| formula | system | theory | remark | result |
|---|---|---|---|---|
| Si(100)-(2×1), with one H on each dimer atom | reaction SiMe3(NMe2) → SiMe3* + NMe2* (opening one of the surface's Si-Si bonds; SiMe3(NMe2) = (dimethylamino)trimethylsilane), 1.18 nm² cell | r²SCAN+rVV10 | this method missed its lab check on barriers | reaction barrier from the adsorbed state 2.03 eV; transition-state energy referenced to the reactants at infinite separation 1.59 eV |
| hydroxylated (101) surface of α-cristobalite SiO₂, 4.9 OH nm⁻², all single silanols | reaction O-H* + SiMe3(NMe2) + H2O → O-SiMe3* + HNMe2 + H2O (first ligand exchange), slab model with a 1.63 nm² lateral cell | RPBE//r²SCAN+rVV10 | r2SCAN+rVV10 missed its lab check on barriers; a lower path may exist | activation barrier from an intermediate 0.87 eV; apparent barrier referenced to separated reactants 0.63 eV; reverse activation energy from the adsorbed products 1.22 eV; overall barrier height, largest energy difference between any state and a later, higher one, counting desorption 1.00 eV |